First-principles data

Al-doped HfO₂/SiO₂/Si(001), Si dangling bond (backed by three Si) (charge 0; spin moment 1 μB; 0.7 Å into the Si from the Si/SiO2 interface at the channel's upper face; nearest its centre are Si at 0.0 Å, Si at 2.3 Å and Si at 2.3 Å) in a stack | PBEsol on HSE06 geometries (remark: atoms' shifts narrowly missed their lab check; one small model of the interface) | initial-state Si 2p XPS shift produced by the defect at a single atomic site 4.1 Å from its center: 0.01 eV
gas-phase electron-impact dissociative ionization AlCl₂(NH₂) + e⁻ → Cl⁺ + AlCl(NH₂) + 2e⁻ | CCSD(T)//ωB97X-D3(BJ) (remark: not checked against measurements) | thermochemical onset at 0 K: 18.00 eV
reaction Co(cyclo[CCHCHCHCH])* → Co* + cyclo[CCHCHCHCH]* on Co/Si-terminated CoSi(100) | RPBE//rev-vdW-DF2 (remark: this method puts whole depositions too far uphill) | reaction energy relative to isolated adsorbed species, without coadsorbate interactions: 1.28 eV
hydrogen-doped In₂O₃ (Ia-3) with [H_O] = 1.9×10²¹ cm⁻³ (4.17% of that sublattice), non-SOC calculation, ordered array of neutral impurities, host at its undoped r2SCAN lattice constants | LAK on r2SCAN geometries (remark: not checked against measurements) | computed host bandgap before doping: 1.915 eV
bare GaN(10-10), O atom (in CH3O; bonded to C, and to Ga of the surface) of reacted MeOH (split into CH3O (on Ga) and H (on N)), coverage 1.01 per nm² | r2SCAN on r2SCAN+rVV10 geometries (remark: other products may be lower) | ground-state Bader charge of O: -1.22 e | q_Bader(O) with the core hole (hole charge included): -0.70 e | Bader electron gain ΔN of the adsorbate in response to core ionization (overestimates the transferred charge): 0.26
nitrogen substituting for oxygen in amorphous indium zinc oxide with In:Zn = 1:3, O site originally coordinated by three Zn at 1.95, 1.98 and 2.01 Å and one In at 2.22 Å | r²SCAN (remark: a learned potential made the glass; not checked against measurements, and a related check on crystals missed; one site in one model) | energy of reaction of ½N₂ with the oxygen vacancy of charge 0 to give a filled site of charge -1 (Fermi level at the bottom of the conduction band, negative if energetically favourable): -0.31 eV | energy of reaction of ½N₂ with the oxygen vacancy of charge +2 to give a filled site of charge -1 (Fermi level at the bottom of the conduction band, negative if energetically favourable): -0.78 eV
zircon-type hafnium orthosilicate, B-for-Si substitution (BSi) | DD-RSH-CAM (remark: this method missed its lab check) | acceptor ionization energy (0/1-): 2.51 eV | (0/1-) level's depth below the conduction band minimum: 6.35 eV
MoSi₂ (molybdenum disilicide) (space group I4/mmm), isolated 0.39 nm thick (001) slab, 3-atomic-layer slab, Si-terminated on both sides, unrelaxed spacing of 1.29 Å to the subsurface Mo layer | PBEsol on rescaled r2SCAN geometries (remark: the relaxation wasn't fully converged; functionals differ widely on its moments) | electronic density of states at the Fermi energy, N(EF): 1.33 states/(eV atom)
monoclinic P21/c Hf₀.₂₅Zr₀.₇₅O₂ with 12.5% cation-site Gd doping and 3.12% of O sites vacant for charge compensation, zero stress, one Zr₂₁Hf₇Gd₄O₆₂ special quasirandom structure (SQS) | r2SCAN+rVV10 | average clamped static dielectric constant: 19.0 | lowest principal clamped static permittivity ε^S: 16.2 | intermediate principal component of the static permittivity tensor (clamped): 19.6 | highest principal static relative permittivity at constant strain: 21.1
aqueous cleavage of the Si-O bond of Si(OSiH3)2(SiH3)-OSiH3 (a cluster model of silicon's native oxide) by water, neat H₂O, associative path, 3 added explicit H₂O | PBE0-D3(BJ)/SMD//B3LYP-D4 (remark: this method missed its lab check; in ωB97M-V/SMD it lies below a neighboring minimum, so is no barrier from that side) | Gibbs energy of the Si–O cleavage/H-transfer transition state TS2 at 25 °C relative to the reactants at infinite separation: 71.1 kJ mol⁻¹
amorphous InGaZnO4 (cooled at 3 K/ps), O atom (bonded to 1 In and 3 Zn at 1.92 to 2.15 Å), defect-free, quenched sample 8 | LAK on r2SCAN geometries (remark: such values missed their lab check; a learned potential made the glass) | ¹⁷O QCC (C_Q): 0.98 MHz
decomposition of surface-bound Ti(CH₃)Cl₂ to surface-bound TiCl₂ and CH₃ on silicon-terminated C54-TiSi₂(111) | optB88-vdW//rev-vdW-DF2 (remark: the same calculation in rev-vdW-DF2 missed its lab check; a pose that displaces a surface atom is lower; the top lies below the separated reactants or products) | activation energy from the adsorbed reactant: -0.06 eV
gas-phase dissociation SiMe3(CF3) → SiMe3 + CF3 | ωB97M-V//ωB97X-D3(BJ) (remark: not checked against measurements) | ΔE_diss(0 K): 4.15 eV
dissociative electron capture by gaseous SnH₂(OH₂) to give SnH(OH₂) + H⁻ | PBE0-D3(BJ)//ωB97X-D3(BJ) (remark: not checked against measurements) | thermochemical onset at 0 K: 2.06 eV
Si (silicon), In–O defect pair (In_Si–Oᵢ), charge 0, spin 1/2, about Cs symmetry, nucleus: In with 4 Si at 2.51 to 2.65 Å, part of the defect, 2.65 Å from the atom with the most spin | PBEsol on HSE06 geometries (remark: the isotropic part lacks core polarization) | ¹¹⁵In isotropic hyperfine constant: -51.9 MHz | b(¹¹⁵In) (A∥ = a + 2b): 63.7 MHz
AlB2-type scandium diboride, (101̄1) surface orientation, [1̄21̄0] transport direction, no grain boundaries, purely diffuse surface scattering | r2SCAN + a Boltzmann size-effect model (remark: not checked against measurements; its bulk resistivity comes from a calculation that missed its lab check) | resistivity of a 5 nm wide square wire at 295 K: 27.1 micro-ohm cm | resistivity of a 10 nm wide square wire at 295 K: 17.5 micro-ohm cm | resistivity of a 20 nm wide square wire at 295 K: 12.7 micro-ohm cm
bare Cu(111), Cl atom (bonded to Hf) of intact adsorbed HfCp2Cl2, coverage 1.14 per nm² | RPBE ΔSCF on r2SCAN+rVV10 geometries (remark: its lab check passed, but had no case like this; the hole is probably overscreened in this small cell; a charge-transfer final state, so the main line may lie higher) | Cl 2p3/2 core-electron binding energy (CEBE) from EF on a scale anchored to one measured line: 199.09 eV
α-quartz SiO2 (space group P3221), interstitial Na, net spin 1 μB at charge 0 and 0 μB at charge -1, in a metastable form at charge 0 | r²SCAN (remark: one charge is never the lowest (negative U); such energies were too low in their lab check) | E_abs for electron photoemission to the conduction band from q = -1 (vertical): 4.58 eV | photon energy of vertical emission on hole capture at charge -1, if radiative: 2.03 eV
bare Ru(0001), Hf(NO3)4 adsorbed on a full inhibitor layer of acetic acid (bound by AcOH → C2H3O2* + ½ H2; 7.6 per nm²), less one molecule per cell,, 1.57 nm² cell | transition-state theory on optB88-vdW//r2SCAN+rVV10 (remark: not checked against measurements; the adsorbed precursor has a lower state, perhaps behind a barrier; the adsorbed precursor is ionized, so this holds only at about one per cell; with estimated vibrations) | Arrhenius activation energy of molecular desorption at 250 °C: 0.90 eV | 150 °C rate constant for desorption as the intact molecule, as log10(k/s⁻¹): 6.9 | 250 °C rate constant for desorption as the intact molecule, as log10(k/s⁻¹): 9.0 | 350 °C rate constant for desorption as the intact molecule, as log10(k/s⁻¹): 10.3
HNEtMe adsorbed on TiN(111), with a full layer of NH in the places of the next N, molecular adsorption, coverage 1.08 nm⁻² | r2SCAN+rVV10 (remark: an idealized termination) | net charge of the adsorbed species by Bader partitioning: -0.02 e | change in surface work function due to the adsorbate: 0.27 eV
reaction TiI* + H* → Ti* + HI* on Al-terminated γ-TiAl(110) | r2SCAN+rVV10//rev-vdW-DF2 (remark: this method puts whole depositions too far uphill; the energy of spin polarization is rev-vdW-DF2's; the slab's lower magnetic state isn't used) | reaction energy relative to isolated adsorbed species, without coadsorbate interactions: 2.81 eV
nitrogen occupying interstitial sites at the (101) twin boundary of MnP-structured NiSi, 0.99 solutes per nm² of boundary | r2SCAN + Landauer transport (remark: this method missed its lab check on pure metals' clean boundaries; a lower structure may exist; may not be converged) | solute-induced increase in specific grain boundary resistance: 0.59 fΩ m² | resistance–area product (RA): 2.27 fΩ m² | 1 − T̄ (T̄ = mean electron transmission probability): 58.6 % | Landauer conductance per unit cross-sectional area: 0.2583 ×10¹⁵ S/m²
bare W(110), bis(dimethylamino)dimethylsilane adsorbed, 1.13 nm² cell | transition-state theory on rev-vdW-DF2//r2SCAN+rVV10 (remark: this method missed its lab check on desorption) | Arrhenius activation energy of molecular desorption at 250 °C: 1.53 eV | 150 °C rate constant for desorption as the intact molecule, as log10(k/s⁻¹): 2.7 | 250 °C rate constant for desorption as the intact molecule, as log10(k/s⁻¹): 6.2 | 350 °C rate constant for desorption as the intact molecule, as log10(k/s⁻¹): 8.5 | 450 °C rate constant for desorption as the intact molecule, as log10(k/s⁻¹): 10.2
SiGe:Bi (F-43m, N_Bi = 8.7×10²⁰ cm⁻³, 3.7% of Ge sites), ordered alloy supercell, periodic charge-neutral doping, pristine r2SCAN lattice constants, SOC not included | HSE06 on r2SCAN geometries (remark: this method missed its lab check) | electron optical mass (pristine host, rigid-band model, same carrier concentration): 0.368 mₑ | unscreened plasma energy of the undoped host in the rigid-band approximation at the same electron concentration: 1.80 eV
an isolated pair of neutral Zr and Sb atoms, lowest electronic state found, head-on collision, by centre-of-mass energy | scalar-relativistic CCSD(T) (remark: not checked against measurements; less sure, as one determinant describes the pair poorly) | minimum internuclear distance at a collision energy of 3 eV: 1.968 Å | minimum internuclear distance at a collision energy of 10 eV: 1.788 Å
reaction consuming 2 IrF₆(g) and 15 AlH(CH₃)₂(g) and releasing 6 Al(CH₃)F₂(g), 9 CH₃(g) and 15 CH₄(g) per Ir₂Al₉(s) formed | rev-vdW-DF2 (remark: this method missed its lab check, putting depositions too far uphill) | reaction energy from total electronic energies: -34.75 eV | Gibbs reaction energy at 200 °C, all gases at 1 bar each: -39.46 eV | Gibbs reaction energy at 300 °C, all gases at 1 bar each: -40.61 eV | Gibbs reaction energy at 400 °C, all gases at 1 bar each: -41.70 eV
decomposition of chemisorbed or physisorbed C₂H₅ to surface-bound CH₃CH and H on Al/Ir-terminated IrAl(110) | optB88-vdW//rev-vdW-DF2 (remark: not checked against measurements) | reaction energy relative to isolated adsorbed species, without coadsorbate interactions: 0.00 eV
a Si vacancy near the interface of Si4O5N2 on Si(001), 5.0 Å into the Si from interface 2, at a site bonded to 4 Si, Fermi level at the VBM of Si, against Si | HSE06 (remark: one site in one model; not checked against measurements) | defect formation energy in charge state +2: 3.05 eV | defect formation energy in charge state +1: 2.92 eV
SiI₂CH₃(ads) on Mo(110) | rev-vdW-DF2 | d_min(I–Mo), adsorbate I to surface Mo: 2.84 Å | longest intra-adsorbate C-H bond length: 1.11 Å | length of the C–Si bond in the adsorbed state: 1.90 Å | longest intra-adsorbate Si-I bond length: 2.84 Å
MgRh₆As₄ (space group P6̄m2), geometry optimized at the r²SCAN level | LAK + Boltzmann transport with a constant mean free path (remark: the same calculation in r2SCAN missed its lab check) | ordinary Hall effect (OHE) coefficient in a weak a-axis magnetic field at 295 K (negative for electrons): 1.15 ×10⁻¹⁰ m³/C | ordinary weak-field Hall coefficient at 295 K with the field along the c axis (negative for electron-like carriers): 8.44 ×10⁻¹⁰ m³/C | direction-averaged initial slope dρ_H/dB of the ordinary Hall resistivity at 295 K (negative if electron-like): 3.58 ×10⁻¹⁰ m³/C
perovskite-type SrTiO₃ in which lanthanum replaces 1 of the strontium atoms and aluminum replaces 1 of the titanium atoms in 4 formula units, lowest arrangement found, (110) film clamped to the lattice of SrRuO3, space group P1, pseudocubic axes a ≤ b | PBEsol (remark: not checked against measurements; functionals disagree on how polar it is; for one orientation of the dopants; the cell is polar, so this may be a frozen ferroelectric's response; omits the quantum motion that keeps real SrTiO3 non-polar; includes local shifts around the defects) | polarization estimated from nominal ionic charges: 5.3 μC cm⁻²
ordered Hf₀.₅Zr₀.₅O₂ (space group Pc), Pt-for-Hf substitution (PtHf), total magnetic moment 1 μB for q = +1 and 0 μB for q = 0 | DD-r2SCAN (remark: such values missed their lab check) | vertical emission energy for recombination of a conduction band electron with the defect in charge state +1: 3.88 eV | E_abs for electron photoemission to the conduction band from q = 0 (vertical): 5.93 eV